DFT results

Task: estimate the MEAM (force field) result for rock-salt TiN (space group Fm-3m) (-1% uniaxial strain along [001]).
Answer: energy relative to the unstrained cell 1.860 meV/atom and uniaxial stress, positive in tension -6.328 GPa

Q: What does GGA-PBEsol give for WSiC2 (space group Cm) (+0.5% uniaxial strain along [100])?
A: The energy relative to the unstrained cell is 0.265 meV/atom and the uniaxial stress, positive in tension is 1.584 GPa.

Task: estimate the PET-OMat-S (machine-learned potential) result for cubic Li3Bi (space group Fm-3m) (-0.75% uniaxial strain along [111]).
Answer: energy relative to the unstrained cell 0.255 meV/atom and uniaxial stress, positive in tension -0.591 GPa

Q: What does rev-vdW-DF2 give for Tl₂SiF₆ (thallium(I) hexafluorosilicate) (space group Fm3̄m, cubic) (-3% biaxial strain in the (111) plane)?
A: The energy relative to the unstrained cell is 3.665 meV/atom and the mean in-plane stress, positive in tension is -1.093 GPa.

Task: estimate the PET-OMAD-S (machine-learned potential) result for LiGaS₂ (lithium gallium sulfide) (space group P2₁, monoclinic) (+3.6% uniaxial strain along [100], other dimensions held).
Answer: energy relative to the unstrained cell 5.647 meV/atom and uniaxial stress, positive in tension 2.462 GPa

Q: What does PBE+D3(BJ) give for MoSSe (space group P3m1, trigonal) (+3% biaxial strain in the (0001) plane, other dimensions held)?
A: The energy relative to the unstrained cell is 23.72 meV/atom and the mean in-plane stress, positive in tension is 6.751 GPa.

Task: estimate the rigid-ion Morse (force field) result for barium zirconium tin oxide (Ba₂ZrSnO₆) (space group P4/mmm, tetragonal) (+3.6% biaxial strain in the (110) plane, other dimensions held).
Answer: energy relative to the unstrained cell 41.19 meV/atom and mean in-plane stress, positive in tension 11.45 GPa

Task: estimate the GFN1-xTB (tight binding) result for InGa2N3 (space group P3m1) (+3% biaxial strain in the (0001) plane, other dimensions held).
Answer: energy relative to the unstrained cell 15.35 meV/atom and mean in-plane stress, positive in tension 5.423 GPa